Q: What does WC give for orthorhombic PdSi (100) (t_film = 11.1 Å) (remark: doubtful: it includes the strain energy of another functional's geometry)?
A: The surface energy is 1.88 J/m².

Task: estimate the PBE+D3(BJ) result for a sheet of BiTaS2Se2 (Cm) (1 layer).
Answer: work function 5.57 eV

Q: What does GGA-PBE give for Hf2ZrS6 (C2/m) (remark: doubtful: it includes the strain energy of another functional's geometry)?
A: The formation energy is -1.63 eV per atom.

Task: estimate the PBEsol0 result for the (11-20) surface of InAlSbAs (P3m1) (6.6 Å film).
Answer: ionization potential 5.87 eV

Q: What does GGA-PBE give for the (110) surface of zinc-blende GaSb (F-43m) (6.6 Å film)?
A: The electron affinity is 4.47 eV.
Experimentally, the (110) surface of GaSb (F-43m) has an electron affinity of 4.06 eV (single crystal, (110) face, photoelectric threshold minus gap).

Task: estimate the r2SCAN+rVV10 result for hexagonal close-packed Ir (10-10) (t_film = 11.9 Å).
Answer: density of states within about 0.2 eV of the Fermi level 1.366 states/eV per atom

Task: estimate the GGA-PBE result for a (001) slab of VO2(R) (t_film = 7.1 Å).
Answer: mean distance to the nearest neighbour 1.832 Å, distance between the film's outermost nuclei 5.659 Å and shortest distance between two atoms 1.765 Å

Task: estimate the GGA-PBEsol result for hexagonal MoP (11-20) (t_film = 6.4 Å).
Answer: mean distance to the nearest neighbour 2.391 Å, distance between the film's outermost nuclei 5.059 Å and shortest distance between two atoms 2.357 Å